Calculated properties

crystal; system; functional; remark; result
unsupported 6-cation-layer Hf₀.₅Zr₀.₅O₂ (001) slab cleaved from the monoclinic P21/c phase; Hf and Zr in alternate planes, 2×1 cell, bare, doped with 1 Ge for Hf per 53 Å² cell, dopants in the outermost cation layer at the face with the lower vacuum level before doping; r2SCAN+rVV10; "this method missed its lab check; includes a lasting rearrangement of the host"; E_seg(Ge) vs. slab center, negative means segregation is favored -1.027 eV per Ge
individual titanium atom on a bare (0001)-oriented alpha-Al₂O₃ substrate; -; PBEsol; the same calculation in r2SCAN+rVV10 missed its lab check on metal adatoms; adsorption energy referenced to the isolated gas-phase atom (negative if bound) -3.617 eV
adsorbed AlH(CH₃) on Al₃Sc(111) (mixed Al/Sc termination, N(CH₃)₂ precoverage 4.3 nm⁻²); slab area 1.16 × 10⁻¹⁴ cm² per cell; RPBE//rev-vdW-DF2; "the same calculation in rev-vdW-DF2 missed its lab check on clean surfaces; the layer rearranges into a higher form than its reference, and a lower one may exist"; E_f relative to Al(s) and CH₄(g) 0.16 eV
reaction Ir(EtCp)(chd)* → Ir(cyclo[CH2CHCHCHCHCH])(EtCp)* + H* on Ir(211) precovered with 7.7 CO per nm²; 1.82 nm² cell, chd: 1,3-cyclohexadiene; rev-vdW-DF2; "this method missed its lab check on clean surfaces' barriers; an adsorbate's ring lies on the surface, and has nearly left its metal"; transition-state energy relative to the adsorbed reactant 0.44 eV